Simulation summary

Calculations on polar orthorhombic (Pca21) HfO2 with Zr on 75% of the cation sites (stress-free, one quasi-random Zr24Hf8O64 cell) with PBEsol yield a cell parameter a of 5.250 Å, a unit-cell parameter b of 5.042 Å and a c-axis lattice constant of 5.063 Å. With r2SCAN+rVV10, we obtain for wz-AlN with a cation-site La concentration of 8.33% ((0001)-oriented film at +1% biaxial strain, single Al44La4N48 special quasirandom structure) (remark: not checked against measurements) a cell parameter a of 3.211 Å and a c-axis lattice constant of 5.042 Å.